In3NiRh2Mg3 (P-62m, #189); DFT-PBEsol; formation energy from the elements -0.31 eV per atom
Mg4N2HF (Imma, #74); optB88-vdW (remark: doubtful: it includes the strain energy of another functional's geometry); formation energy from the elements -1.47 eV per atom
Cd3S2Te (Fdd2, #43); r2SCAN+D4+SOC (remark: doubtful: it includes the strain energy of another functional's geometry); formation energy from the elements -0.72 eV per atom
Ge2Sb4STe7 (Pm, #6); MS1 (remark: doubtful: it includes the strain energy of another functional's geometry); formation energy from the elements -0.08 eV per atom
Ir2Ti (Fd-3m, #227); MACE-MPA-0 (machine-learned potential); formation energy from the elements -0.40 eV per atom
Mn2Ge (I4/mmm); DFT-PBEsol; formation energy from the elements -0.05 eV per atom
Y2MnSe2S2 (Imma); DFT-PBEsol; formation energy from the elements -1.54 eV per atom
Cr5W4 (I4/mmm, #139); hybrid DFT (HSE06) (remark: doubtful: it includes the strain energy of another functional's geometry); formation energy from the elements 0.67 eV per atom
Al2Zr5HfN2 (Amm2, #38); hybrid DFT (HSE06); formation energy from the elements -1.08 eV per atom
CdZnAg4Si2S4Se4 (P1, #1); DFT (r2SCAN); formation energy from the elements -0.50 eV per atom
GaOs3Co (Cm, #8); optPBE-vdW; formation energy from the elements 0.16 eV per atom
AlCrTaC (P6_3mc, #186); hybrid DFT (HSE06) (remark: doubtful: it includes the strain energy of another functional's geometry); formation energy from the elements -0.09 eV per atom
Sr2Li4AsPH2 (Amm2, #38); DFT-PBEsol; formation energy from the elements -0.78 eV per atom
AmCl3 (P63/m); OFR2 (remark: doubtful: it includes the strain energy of another functional's geometry); formation energy from the elements -2.21 eV per atom; vs measured: formation enthalpy = -977.8 kJ/mol (298.15 K)
W2VSi6 (C222, #21); PET-OMAD-S (machine-learned potential); formation energy from the elements -0.46 eV per atom
MnCoPtNi6 (Cm); DFT (r2SCAN) (remark: doubtful: it includes the strain energy of another functional's geometry); formation energy from the elements -0.10 eV per atom